Calculated properties

Compound & System & Functional & Remark & E_peak (O K-edge XAS, peak 5 of 5) [eV] \\
\hline
amorphous InGaO_x (In/Ga = 1/5) & O atom (neighbours Ga at 1.77 Å (which has 4 O), Ga at 1.82 Å (3 O); 2.96 Å from the defect) at an O vacancy (charge 0; the missing O was bonded to 3 Ga; nearest metals Ga at 1.5 Å, Ga at 1.5 Å, Ga at 3.4 Å, Ga at 3.7 Å and Ga at 3.7 Å), convolved with a 1 eV broadening function, energies calibrated on the observed peak of ZnO & r²SCAN with a full core hole & such values missed their lab check; a learned potential made the glass; includes a lasting rearrangement of the glass & 546.6 \\
non-crystalline In–Ga–Zn oxide with [In]:[Ga]:[Zn] = 4:1:1 & O atom (neighbours Ga at 1.94 Å (which has 5 O), In at 2.11 Å (5 O), In at 2.13 Å (5 O)), no defects, quench #5, broadening = 1 eV, energy calibrated to expt. ZnO peak & r²SCAN with a full core hole & such values missed their lab check; a learned potential made the glass & 545.5 \\
amorphous InZnO_x (In/Zn = 2/1) & O atom (neighbours Zn at 1.94 Å (which has 4 O), In at 2.17 Å (5 O), In at 2.28 Å (5 O), In at 2.33 Å (5 O)), no defects, quench #3, broadening = 1 eV, energy calibrated to expt. ZnO peak & r²SCAN with a full core hole & such values missed their lab check; a learned potential made the glass & 546.7 \\
non-crystalline In–Ga–Zn oxide with [In]:[Ga]:[Zn] = 3:1:1 & O atom (neighbours Ga at 1.87 Å (which has 4 O), In at 2.18 Å (5 O), In at 2.26 Å (3 O), In at 2.34 Å (6 O); 2.45 Å from the defect) at an O vacancy (charge 0; the missing O was bonded to 2 In and 1 Ga; nearest metals In at 1.4 Å, Ga at 1.8 Å, In at 2.9 Å, In at 3.3 Å and Zn at 3.5 Å), convolved with a 1 eV broadening function, energies calibrated on the observed peak of ZnO & r²SCAN with half a core hole & such values missed their lab check; a learned potential made the glass; includes a lasting rearrangement of the glass & 546.1 \\
low-density amorphous InGaZnO4 (5.53 g/cm³) & O atom (neighbours Zn at 1.91 Å (which has 5 O), Zn at 1.95 Å (5 O), In at 2.19 Å (6 O), In at 2.49 Å (5 O)), no defects, quench #7, broadening = 1 eV, energy calibrated to expt. ZnO peak & LAK with a full core hole on r²SCAN geometries & such values missed their lab check; a learned potential made the glass & 544.7 \\